Calculated properties

compound  space group  case  theory  remark  result
BaPdGeSi2  I4mm, tetragonal  (100) face, 8.8 Å thick  r²SCAN+rVV10  -  vacuum work function 3.67 eV
Sr2Ir4SnSb3  P-4m2, tetragonal  neutral vacancy on the antimony sublattice (4-fold site), 30-atom host supercell, chemical potentials taken from the elemental phases  DFT-r2SCAN  -  formation energy E_f 2.75 eV
NpAsTe  P4/nmm  (100) surface, 4.1 Å film  DFT-PBEsol  -  mean density of states in a window of roughly ±0.2 eV centred on EF 2.232 states/eV per atom; degree of spin polarisation around EF 95.90 %; maximum site-projected spin moment 3.498 μ_B
Sr2Ag3GaAl4  P-4m2, tetragonal  neutral argon interstitial defect, 30 atoms/cell  DFT-PBEsol  -  mean density of states in a window of roughly ±0.4 eV centred on EF 0.415 states/eV per atom
MgAg2SiTe4  I-42m, tetragonal  gold substituting for silver, site fraction 1/8  MS2  -  calculated largest gap near EF 0.826 eV; calculated occupied-unoccupied gap 0.826 eV
VNiGe  P21/m  (010) surface, 8.1 Å film  DFT-PBEsol  -  mean density of states in a window of roughly ±0.2 eV centred on EF 0.886 states/eV per atom
BaCdBiF  P4/nmm, tetragonal  (100) face, 4.6 Å thick  DFT-r2SCAN  -  surface energy per unit area 0.48 J m-2
PdAg3  P6_3/mmc, hexagonal  zinc substituting for silver, site fraction 1/18  DFT-r2SCAN  -  ΔE_sub -0.52 eV
double perovskite Ba2CaReO6  Fm-3m, cubic  lanthanum substituting for barium, site fraction 1/8  PET-OMat-S (machine-learned potential)  -  ΔE_sub -0.49 eV
SrYPt2Ga2  C2/m, monoclinic  neutral vacancy on the platinum sublattice, 24-atom host supercell, chemical potentials taken from the elemental phases  OFR2  doubtful: it includes the strain energy of another functional's geometry  formation energy E_f 2.62 eV
CdSnSb2  I-42d  (110) surface, 9.2 Å film  PET-MAD-S 1.6 (machine-learned potential)  -  surface energy per unit area 0.48 J m-2
CsScS2  R3m, rhombohedral  -  HISS  -  calculated bandgap 3.22 eV